Calculated properties

[r2SCAN] Ba2Sr3Ge4 in P2_1/c, #14: 5d-projected local density of states at the Fermi level per eV per barium atom = 0.40, 4d-projected local density of states at the Fermi level per eV per strontium atom = 0.42, 4s-projected local density of states at the Fermi level per eV per germanium atom = 0.004, 4p-projected local density of states at the Fermi level per eV per germanium atom = 0.73
[r2SCAN] BaAuZn in P-6m2: 5d-projected local density of states at the Fermi level per eV per barium atom = 0.97, 5d-projected local density of states at the Fermi level per eV per gold atom = 0.056, 3d-projected local density of states at the Fermi level per eV per zinc atom = 0.005
[r2SCAN] Tm3Fe2Ge3 in Cmcm, #63: 5d-projected local density of states at the Fermi level per eV per thulium atom = 0.39, 3d-projected local density of states at the Fermi level per eV per iron atom = 0.96, 4s-projected local density of states at the Fermi level per eV per germanium atom = 0.010, 4p-projected local density of states at the Fermi level per eV per germanium atom = 0.11
[r2SCAN] AgAuZn3 in Cmcm, #63: 4d-projected local density of states at the Fermi level per eV per silver atom = 0.034, 5d-projected local density of states at the Fermi level per eV per gold atom = 0.049, 3d-projected local density of states at the Fermi level per eV per zinc atom = 0.006
[r2SCAN] V6Mo5Ni in Immm: 3d-projected local density of states at the Fermi level per eV per vanadium atom = 0.55, 4d-projected local density of states at the Fermi level per eV per molybdenum atom = 0.38, 3d-projected local density of states at the Fermi level per eV per nickel atom = 0.61
[r2SCAN] Ce2S3F in Ibam: 5d-projected local density of states at the Fermi level per eV per cerium atom = 0.042, 4f-projected local density of states at the Fermi level per eV per cerium atom = 4.77, 3p-projected local density of states at the Fermi level per eV per sulfur atom = 0.074, 2p-projected local density of states at the Fermi level per eV per fluorine atom = 0.006
[r2SCAN+U] Bi2Fe2O7 in Fd-3m, #227: 6s-projected local density of states at the Fermi level per eV per bismuth atom = 0.25, 6p-projected local density of states at the Fermi level per eV per bismuth atom = 0.014, 3d-projected local density of states at the Fermi level per eV per iron atom = 0.17, 2p-projected local density of states at the Fermi level per eV per oxygen atom = 0.40
[r2SCAN] EuZn2Si2 in I4/mmm, #139: 5d-projected local density of states at the Fermi level per eV per europium atom = 0.20, 4f-projected local density of states at the Fermi level per eV per europium atom = 0.23, 3d-projected local density of states at the Fermi level per eV per zinc atom = 0.009, 3p-projected local density of states at the Fermi level per eV per silicon atom = 0.17
[r2SCAN+U] Ba4CrNb3O12 in Im-3m, #229: 5d-projected local density of states at the Fermi level per eV per barium atom = 0.028, 3d-projected local density of states at the Fermi level per eV per chromium atom = 0.087, 4d-projected local density of states at the Fermi level per eV per niobium atom = 0.94, 2p-projected local density of states at the Fermi level per eV per oxygen atom = 0.062
[r2SCAN] Ag3Au2In in C2/c: 4d-projected local density of states at the Fermi level per eV per silver atom = 0.043, 5d-projected local density of states at the Fermi level per eV per gold atom = 0.091, 5s-projected local density of states at the Fermi level per eV per indium atom = 0.12, 5p-projected local density of states at the Fermi level per eV per indium atom = 0.58
[r2SCAN] Rb4AgZn3F12 in Im-3m, #229: 4d-projected local density of states at the Fermi level per eV per silver atom = 2.52, 3d-projected local density of states at the Fermi level per eV per zinc atom = 0.10, 2p-projected local density of states at the Fermi level per eV per fluorine atom = 0.15
[r2SCAN] Nb2SnC in C2/m, #12: 4d-projected local density of states at the Fermi level per eV per niobium atom = 0.73, 5s-projected local density of states at the Fermi level per eV per tin atom = 0.050, 5p-projected local density of states at the Fermi level per eV per tin atom = 0.25, 2p-projected local density of states at the Fermi level per eV per carbon atom = 0.082